Calculations on trigonal InSrCsCl6 in #149 with optB88-vdW yield a single-crystal elastic constant C33 of 10.28 GPa, a single-crystal elastic constant C44 of 7.69 GPa, an isotropic Poisson ratio (VRH) of 0.352, a longitudinal sound speed in the polycrystalline material of 2.622 km/s, a transverse wave speed c_T in a polycrystalline solid of 1.254 km/s and a Debye temperature from elastic constants of 126.9 K.
With DFT (PBEsol), we obtain for tetragonal YSrSi in #129 a single-crystal elastic constant C33 of 66.49 GPa, a single-crystal elastic constant C44 of 17.86 GPa, a free-carrier plasma energy averaged over all directions of 2.543 eV, an intraband plasma energy for polarisation parallel to the basal plane of 2.654 eV, a free-carrier plasma energy in the c direction of 2.308 eV and an orientationally averaged ρλ figure of merit of 20.59 10⁻¹⁶ Ω m².
With DFT (PBEsol), we obtain for rhombohedral MoNbTa2C3 in #160 a single-crystal elastic constant C33 of 519.4 GPa, a single-crystal elastic constant C44 of 141.6 GPa, an isotropic Poisson ratio (VRH) of 0.278, a longitudinal sound speed in the polycrystalline material of 6.546 km/s, a transverse wave speed c_T in a polycrystalline solid of 3.632 km/s and a Debye temperature from elastic constants of 528.2 K.
Calculations on YScCTe in P-6m2 with HISS yield a single-crystal elastic constant C33 of 211.0 GPa, a single-crystal elastic constant C44 of 73.75 GPa, an isotropic Poisson ratio (VRH) of 0.237, a longitudinal sound speed in the polycrystalline material of 5.830 km/s, a transverse wave speed c_T in a polycrystalline solid of 3.423 km/s and a Debye temperature from elastic constants of 415.2 K.
Calculations on tetragonal ScSrSb in #139 with SG4 yield a single-crystal elastic constant C33 of 88.35 GPa, a single-crystal elastic constant C44 of 24.61 GPa, an isotropic Poisson ratio (VRH) of 0.250, a longitudinal sound speed in the polycrystalline material of 4.202 km/s, a transverse wave speed c_T in a polycrystalline solid of 2.427 km/s and a Debye temperature from elastic constants of 259.9 K.
With DFT (PBEsol), we obtain for tetragonal YbRb2Cl4 in #139 a single-crystal elastic constant C33 of 40.70 GPa, a single-crystal elastic constant C44 of 6.02 GPa, an isotropic Poisson ratio (VRH) of 0.294, a longitudinal sound speed in the polycrystalline material of 3.088 km/s, a transverse wave speed c_T in a polycrystalline solid of 1.669 km/s and a Debye temperature from elastic constants of 173.7 K.
Calculations on tetragonal Cu2AuHf3 in #123 with DFT (PBEsol) yield a single-crystal elastic constant C33 of 160.3 GPa, a single-crystal elastic constant C44 of 47.37 GPa, a free-carrier plasma energy averaged over all directions of 3.353 eV, an intraband plasma energy for polarisation parallel to the basal plane of 3.613 eV, a free-carrier plasma energy in the c direction of 2.761 eV and an orientationally averaged ρλ figure of merit of 13.24 10⁻¹⁶ Ω m².
Calculations on tetragonal GaPt2Y3 in #123 with HSE12s yield a single-crystal elastic constant C33 of 154.3 GPa, a single-crystal elastic constant C44 of 40.90 GPa, an isotropic Poisson ratio (VRH) of 0.312, a longitudinal sound speed in the polycrystalline material of 4.003 km/s, a transverse wave speed c_T in a polycrystalline solid of 2.091 km/s and a Debye temperature from elastic constants of 248.8 K.
With HSE06 hybrid DFT, we obtain for rhombohedral Ir3Ca2As in #166 a single-crystal elastic constant C33 of 267.4 GPa, a single-crystal elastic constant C44 of 40.34 GPa, an isotropic Poisson ratio (VRH) of 0.321, a longitudinal sound speed in the polycrystalline material of 4.584 km/s, a transverse wave speed c_T in a polycrystalline solid of 2.355 km/s and a Debye temperature from elastic constants of 302.1 K.
With DFT (PBEsol), we obtain for V4CrFe in P4/mmm a single-crystal elastic constant C33 of 386.2 GPa, a single-crystal elastic constant C44 of 55.89 GPa, an isotropic Poisson ratio (VRH) of 0.353, a longitudinal sound speed in the polycrystalline material of 6.825 km/s, a transverse wave speed c_T in a polycrystalline solid of 3.251 km/s and a Debye temperature from elastic constants of 475.4 K.
With DFT (PBEsol), we obtain for tetragonal AlZn2AgO4 in #121 a single-crystal elastic constant C33 of 144.6 GPa, a single-crystal elastic constant C44 of 30.34 GPa, an isotropic Poisson ratio (VRH) of 0.407, a longitudinal sound speed in the polycrystalline material of 5.589 km/s, a transverse wave speed c_T in a polycrystalline solid of 2.216 km/s and a Debye temperature from elastic constants of 325.7 K.
With DFT (PBEsol), we obtain for rhombohedral Ti2TaN3 in #155 a single-crystal elastic constant C33 of 801.5 GPa, a single-crystal elastic constant C44 of 156.9 GPa, a free-carrier plasma energy averaged over all directions of 4.475 eV, an intraband plasma energy for polarisation parallel to the basal plane of 4.818 eV, a free-carrier plasma energy in the c direction of 3.696 eV and an orientationally averaged ρλ figure of merit of 8.659 10⁻¹⁶ Ω m².
Calculations on Pt3Pd2 in P-3m1 with HSE06 hybrid DFT yield a single-crystal elastic constant C33 of 318.2 GPa, a single-crystal elastic constant C44 of 14.38 GPa, an isotropic Poisson ratio (VRH) of 0.421, a longitudinal sound speed in the polycrystalline material of 4.044 km/s, a transverse wave speed c_T in a polycrystalline solid of 1.494 km/s and a Debye temperature from elastic constants of 204.7 K.
With DFT (PBEsol), we obtain for tetragonal ordered ZnSe0.5S0.25Te0.25 in #121 a single-crystal elastic constant C33 of 87.31 GPa, a single-crystal elastic constant C44 of 39.85 GPa, a max. Γ phonon freq. (computed cell) of 296.2 cm⁻¹, an energy of mixing ΔE_mix (reference states: Zn4Se3Te and Zn4S3Te, both in space group I-42m) of -2.644 meV/atom, an isotropic Poisson ratio (VRH) of 0.304 and a longitudinal sound speed in the polycrystalline material of 4.397 km/s.
Calculations on hexagonal ordered NbSe1.5Te0.5 in #187 with HSE06+D3(BJ) yield a single-crystal elastic constant C33 of 78.08 GPa, a single-crystal elastic constant C44 of 13.64 GPa and an isotropic Poisson ratio (VRH) of 0.331.
Calculations on BaFeCoP2 in I-4m2 with r2SCAN meta-GGA yield a single-crystal elastic constant C33 of 142.2 GPa, a single-crystal elastic constant C44 of 56.09 GPa, an isotropic Poisson ratio (VRH) of 0.226, a longitudinal sound speed in the polycrystalline material of 5.680 km/s, a transverse wave speed c_T in a polycrystalline solid of 3.380 km/s and a Debye temperature from elastic constants of 428.1 K.
Calculations on tetragonal V2LaSi2C in #123 with HSE06 hybrid DFT yield a single-crystal elastic constant C33 of 278.1 GPa, a single-crystal elastic constant C44 of 120.9 GPa, an isotropic Poisson ratio (VRH) of 0.199, a longitudinal sound speed in the polycrystalline material of 7.606 km/s, a transverse wave speed c_T in a polycrystalline solid of 4.660 km/s and a Debye temperature from elastic constants of 618.5 K.
With DFT (PBEsol), we obtain for trigonal RuV2 in #164 a single-crystal elastic constant C33 of 383.3 GPa, a single-crystal elastic constant C44 of 137.5 GPa, a free-carrier plasma energy averaged over all directions of 4.875 eV, an intraband plasma energy for polarisation parallel to the basal plane of 4.717 eV, a free-carrier plasma energy in the c direction of 5.177 eV and an orientationally averaged ρλ figure of merit of 10.69 10⁻¹⁶ Ω m².
Calculations on tetragonal FeLa3Sb in #99 with DFT (PBEsol) yield a single-crystal elastic constant C33 of 106.0 GPa, a single-crystal elastic constant C44 of 23.12 GPa, an isotropic Poisson ratio (VRH) of 0.297, a longitudinal sound speed in the polycrystalline material of 3.505 km/s, a transverse wave speed c_T in a polycrystalline solid of 1.884 km/s and a Debye temperature from elastic constants of 207.7 K.
Calculations on rhombohedral AlZnScO4 in #160 with DFT (PBEsol) yield a single-crystal elastic constant C33 of 304.3 GPa, a single-crystal elastic constant C44 of 61.96 GPa, an isotropic Poisson ratio (VRH) of 0.333, a longitudinal sound speed in the polycrystalline material of 7.945 km/s, a transverse wave speed c_T in a polycrystalline solid of 3.975 km/s and a Debye temperature from elastic constants of 601.2 K.
With DFT (PBEsol), we obtain for tetragonal IrPtLaP2 in #119 a single-crystal elastic constant C33 of 133.5 GPa, a single-crystal elastic constant C44 of 7.11 GPa, a free-carrier plasma energy averaged over all directions of 3.718 eV, an intraband plasma energy for polarisation parallel to the basal plane of 3.871 eV, a free-carrier plasma energy in the c direction of 3.393 eV and an orientationally averaged ρλ figure of merit of 14.92 10⁻¹⁶ Ω m².
With DFT (PBEsol), we obtain for Ca2Rh3As in R-3m a single-crystal elastic constant C33 of 228.7 GPa, a single-crystal elastic constant C44 of 35.72 GPa, an isotropic Poisson ratio (VRH) of 0.321, a longitudinal sound speed in the polycrystalline material of 5.182 km/s, a transverse wave speed c_T in a polycrystalline solid of 2.661 km/s and a Debye temperature from elastic constants of 344.1 K.
With DFT (PBEsol), we obtain for trigonal CsSiO6I in #149 a single-crystal elastic constant C33 of 71.87 GPa, a single-crystal elastic constant C44 of 13.67 GPa, an isotropic Poisson ratio (VRH) of 0.290, a longitudinal sound speed in the polycrystalline material of 4.881 km/s, a transverse wave speed c_T in a polycrystalline solid of 2.655 km/s and a Debye temperature from elastic constants of 351.1 K.
Calculations on tetragonal AgPt4MgSb in #123 with DFT (PBEsol) yield a single-crystal elastic constant C33 of 217.9 GPa, a single-crystal elastic constant C44 of 66.79 GPa, an isotropic Poisson ratio (VRH) of 0.345, a longitudinal sound speed in the polycrystalline material of 4.179 km/s, a transverse wave speed c_T in a polycrystalline solid of 2.033 km/s and a Debye temperature from elastic constants of 264.8 K.